Simulation summary

compound & symmetry & system & theory & remark & highest phonon wavenumber at q = 0 (without LO–TO splitting) [cm⁻¹] \\
\hline
GePtSi & No. 129 & - & SevenNet-0 (machine-learned potential) & without LO-TO splitting & 312 \\
Pb$_3$Se$_2$Sn$_2$Te$_3$ & No. 160 & -0.8% uniaxial strain along [1-100] & r²SCAN & without LO-TO splitting & 142 \\
Se$_3$Ta$_2$ & No. 11 & - & r²SCAN & without LO-TO splitting & 282 \\
CdSnTe$_4$Zn$_2$ & No. 82 & +1.5% uniaxial strain along [001] & GGA-PBEsol & without LO-TO splitting & 177 \\
NaBiS2 & Pm & - & PET-OMat-S (machine-learned potential) & without LO-TO splitting & 311 \\
MgPt$_2$ScY & No. 119 & +0.5% biaxial strain in the (001) plane & r²SCAN & without LO-TO splitting & 341 \\
Cu$_4$Ti$_3$ & No. 139 & +1% uniaxial strain along [001], other dimensions held & GGA-PBEsol & without LO-TO splitting & 316 \\
Ru2CuAl & P4/mmm & - & PET-OMAD-S (machine-learned potential) & without LO-TO splitting & 347 \\
GaIr$_2$Mn & No. 123 & on the lattice of Ir2ZnGa & GGA-PBEsol & without LO-TO splitting & 287 \\
LaScZn$_2$ & No. 225 & - & PET-OMAD-S (machine-learned potential) & without LO-TO splitting & 160 \\
CoPtSe$_4$ & No. 10 & -1.5% uniaxial strain along [010] & r2SCAN+rVV10 & without LO-TO splitting & 285 \\
Ca$_2$FeO$_6$Zr & No. 225 & on the lattice of Ba2ZrFeO6 & GGA-PBEsol & doubtful; without LO-TO splitting & 745 \\
stannite-type Cu$_2$GeHgS$_4$ & - & -0.75% uniaxial strain along [110] & r²SCAN & without LO-TO splitting & 375 \\
CuMg$_2$Ni & No. 225 & - & PET-OMAD-S (machine-learned potential) & without LO-TO splitting & 304 \\
Cl$_2$I$_4$K$_2$Ti & No. 12 & on the lattice of K2HfCl2I4 & PBE0 & without LO-TO splitting & 362 \\
ordered In$_{0.8}$Ga$_{0.2}$P & No. 44 & - & PET-OMAD-S+D3(BJ) (machine-learned potential) & without LO-TO splitting & 359 \\